Calculated properties

Sc$_{2}$In$_{2}$AlN$_{5}$ (#160), +1.2% (0001) biaxial strain | DFT (PBEsol) | strain normal to the (0001) plane -0.572 %
TiWN (P31m), +1.2% biaxial strain in the (0001) plane | DFT (PBE) | strain normal to the (0001) plane -0.943 %
SnPtS$_{3}$Se (#156), -2.4% (0001) biaxial strain | PBE+D3(BJ) | strain normal to the (0001) plane 2.555 %
MgY$_{2}$Te$_{4}$ (#187), +2% (0001) biaxial strain | DFT (PBE) | strain normal to the (0001) plane -1.022 %
MoReSn$_{2}$S$_{8}$ (#156), -1% (0001) biaxial strain | PBE+D3(BJ) | strain normal to the (0001) plane 0.340 %
ScGe$_{2}$SbTe$_{5}$ (#156), -0.75% (0001) biaxial strain | rev-vdW-DF2 | strain normal to the (0001) plane 0.587 %
GeTa2C2Sn (P3m1), +0.5% biaxial strain in the (0001) plane | DFT-LDA | strain normal to the (0001) plane -0.357 %
SnSiGe2 (P3m1), -1.6% biaxial strain in the (0001) plane | DFT (PBE) | strain normal to the (0001) plane 0.647 %
wurtzite CdS (P63mc), +1% biaxial strain in the (0001) plane | DFT (PBE) | strain normal to the (0001) plane -0.856 %
BiSb$_{3}$Se$_{2}$Te$_{4}$ (#160), +2% (0001) biaxial strain | PBE+D3(BJ) | strain normal to the (0001) plane -2.216 %
LaYAl$_{2}$O$_{6}$ (#155), -2.4% (0001) biaxial strain | DFT (PBE) | strain normal to the (0001) plane 1.212 %
Mo2 Nb1 Re1 S8 (P-6m2), -1% biaxial strain in the (0001) plane | PBE+D3(BJ) | strain normal to the (0001) plane 0.331 %
Ta$_{4}$Nb$_{3}$C$_{7}$ (#160), +2% (0001) biaxial strain | DFT (PBEsol) | strain normal to the (0001) plane -1.455 %
Co$_{2}$Cu$_{3}$ (#166), -3% (0001) biaxial strain | DFT (PBEsol) | strain normal to the (0001) plane 1.926 %
Ga$_{3}$AlN$_{4}$ (#166), +0.75% (0001) biaxial strain | DFT (PBE) | strain normal to the (0001) plane -0.169 %
Sc2Zn2CP2 (P-6m2), -2.4% biaxial strain in the (0001) plane | DFT (PBE) | strain normal to the (0001) plane 0.721 %
CrTaS2Se2 (P3m1), -0.75% biaxial strain in the (0001) plane | rev-vdW-DF2 | strain normal to the (0001) plane 0.307 %
Cd$_{2}$SSe (#156), -3% (0001) biaxial strain | DFT (PBEsol) | strain normal to the (0001) plane 2.776 %
TiBiFe2O6 (R3), +3% biaxial strain in the (0001) plane | DFT (PBEsol) | strain normal to the (0001) plane -3.754 %
YInAlGaO$_{6}$ (#146), +0.5% (0001) biaxial strain | DFT (r2SCAN) | strain normal to the (0001) plane -0.410 %
Ga$_{5}$AlN$_{6}$ (#156), -0.5% (0001) biaxial strain | DFT (PBEsol) | strain normal to the (0001) plane 0.248 %
PbSi$_{2}$CGe$_{2}$ (#156), +1.6% (0001) biaxial strain | rVV10 | strain normal to the (0001) plane -0.218 %
Ge7Sn (P3m1), +3% biaxial strain in the (0001) plane | DFT (PBEsol) | strain normal to the (0001) plane -1.157 %
MgZnO$_{2}$ (#160), +2.4% (0001) biaxial strain | DFT (r2SCAN) | strain normal to the (0001) plane -1.698 %
CdI2-type MgBr2 (P-3m1), -1% biaxial strain in the (0001) plane | PBE+D3(BJ) | strain normal to the (0001) plane 0.587 %
WMoSi2C4 (P3m1), +1% biaxial strain in the (0001) plane | DFT (PBEsol) | strain normal to the (0001) plane -0.615 %
Al$_{3}$P$_{2}$As (#156), -3.6% (0001) biaxial strain | DFT (PBEsol) | strain normal to the (0001) plane 2.101 %
CdZnO$_{2}$ (#160), +1% (0001) biaxial strain | DFT (PBEsol) | strain normal to the (0001) plane -0.898 %
InGa3O6 (R3), +1.5% biaxial strain in the (0001) plane | DFT-LDA | strain normal to the (0001) plane -1.263 %
MgZn$_{5}$O$_{6}$ (#156), -1% (0001) biaxial strain | DFT (PBEsol) | strain normal to the (0001) plane 1.028 %
ilmenite-type MnSnO$_{3}$ (#148), -0.75% (0001) biaxial strain | DFT (r2SCAN) | strain normal to the (0001) plane 0.777 %
ScGa$_{2}$AlO$_{6}$ (#146), -1.5% (0001) biaxial strain | DFT (PBEsol) | strain normal to the (0001) plane 1.196 %